SnHfZn4O8 (P2/m), N dopant on an O site (N_{O}) (next to 2 Sn and 2 Zn), site fraction 1/16 by r2SCAN+D3(BJ)-ATM -> net spin moment of the cell 1 μB, largest spin moment on one atom 0.551 μB
HgGeF6 (R-3), O dopant on a F site (O_{F}), site fraction 1/24 by GGA-PBEsol -> net spin moment of the cell 1 μB, largest spin moment on one atom 0.782 μB
Mg2CrCo3S8 (R-3m), Sn substituting for Co, 1 in 6 by BEEF-vdW (remark: not the ground state) -> net spin moment of the cell 7.003 μB, largest spin moment on one atom 2.831 μB
Al3GaInN5 (Cm), neutral Al vacancy (V_{Al}) (site 3 of 3), 30-site supercell by LDA -> net spin moment of the cell 2.999 μB, largest spin moment on one atom 0.640 μB